r2SCAN run on MgTa2N4 in Cmcm, interstitial B (remark: may include the filling of a band) finished: B binding energy (one added atom) = 0.95 eV
r²SCAN+rVV10 run on Mg2RhCu3 in R-3m, (21-31) surface finished: work function φ = 4.0 eV
PBEsol run on SrRh3P2(11-3) slab in C2/m finished: E_surf = 1.3 J m⁻²
HSE06 run on N2S3O5 in P21/c finished: calculated band gap Eg = 4.0 eV
HSE06 run on Ag2BeSiS4 in I-4 finished: calculated band gap Eg = 3.4 eV
r2SCAN run on LiLaTl in P-6m2 finished: incompressibility = 40 GPa
RPBE run on dicobalt germanide(013) slab in Pnma, slab: large finished: RPBE adsorption energy of O = 0.208 eV
r2SCAN run on AgBe15Ge16P32 in P-4 finished: shear modulus = 57 GPa, Young's modulus E = 142 GPa
HSE06 run on Pr2W3O12 in C2/c (remark: 4f levels left out) finished: calculated band gap Eg = 5.3 eV
r²SCANh run on Mg32GeC15 in Im-3m finished: theoretical density = 2.60 g cm⁻³, energy above the lowest-energy combination of other phases = 188 meV/atom
r2SCAN run on ZrFe15Pt40 in P1 finished: shear modulus = 67 GPa, Young's modulus E = 182 GPa
r²SCAN+rVV10 run on NaSbBr4(121) slab in P2/c finished: E_surf = 0.2 J m⁻²
HSE06 run on cesium tetraperoxotantalate(V) in I-42m finished: cell volume per atom = 20 Å^3/atom
the study of adsorption in HSE06 (starting from r²SCAN's structures) run on TmNi2Si2(112) slab in I4/mmm finished: DFT-HSE06 adsorption energy of atomic hydrogen = -0.714 eV
r2SCAN run on Hf2Ti2N3 in C2/m, V as a dilute alloying solute finished: vanadium heat of solution = 0.33 eV, vanadium solution energy E_sol at saturation = 0.60 eV, volume change per V solute atom = -1.9 Å^3
r2SCAN run on Ni3RhSi8 in Pm-3m finished: cell volume per atom = 13 Å^3/atom
r2SCAN run on MgZr3Tc2 in Fd-3m finished: shear modulus = 35 GPa, Young's modulus E = 97 GPa
r2SCAN run on MnCo2Ga4 in P4/mmm finished: incompressibility = 110 GPa
r2SCAN run on Ba2GaN in Cmcm, (021) surface finished: E_surf = 0.2 J m⁻²
r2SCAN run on Ga2Ge2O7(11-1) slab in C2/c finished: ionization potential (IP) = 8.3 eV
r2SCAN run on Zr6Pd7Al16 in Fm-3m finished: E_form = -0.8 eV per atom
r²SCAN+U, scaled to measurement run on Mg4Se3S in R3m finished: r2SCAN+U-derived photon energy of Mn(II) emission = 2.38 eV
the study of doping limits (r²SCAN+rVV10, against HSE06's band edges) run on LaIn3S6 in P21/m finished: n-type doping limit below the conduction band minimum = -0.02 eV
r²SCAN+rVV10 run on TaSiAs(001) slab in P4/nmm finished: E_surf = 1.2 J m⁻²
PBEsol run on C14 SrMg2 in P63/mmc finished: net magnetic moment μ = 0.0 μB per atom
r²SCAN+rVV10 run on Ti7NbN8 in Fm-3m finished: incompressibility = 306 GPa
r²SCAN+rVV10 run on Rb5TlSe4 in P21/m finished: theoretical density = 4.28 g cm⁻³, atomization energy per atom = 2.85 eV per atom
r2SCAN run on Zr8C3N2 in C2/m, Zn_i finished: Zn binding energy (one added atom) = -1.86 eV, insertion voltage for a single Zn atom = -0.93 V, effective volume of one added zinc atom = 15.5 Å^3, difference in total cell magnetic moment (with minus without one interstitial Zn atom) = 0.00 μ_B
DD-RSH-CAM, as a correction to r²SCAN+rVV10 run on Ga3BN4(010) slab in Cm finished: DD-RSH-CAM electron affinity = 2.07 eV, DD-RSH-CAM ionization energy (IE) of the lowest-energy facet = 6.14 eV
r2SCAN run on Sc16HfGe15O56 in R-3m finished: cell volume per atom = 10 Å^3/atom
r2SCAN run on NaGdO2 in I41/amd finished: theoretical density = 6.24 g cm⁻³, energy above the lowest-energy combination of other phases = -118 meV/atom, atomization energy per atom = 5.65 eV per atom
r2SCAN run on B2 ruthenium monosilicide, V as a dilute alloying solute finished: vanadium heat of solution = -0.96 eV, vanadium solution energy E_sol at saturation = 0.31 eV, volume change per V solute atom = 2.1 Å^3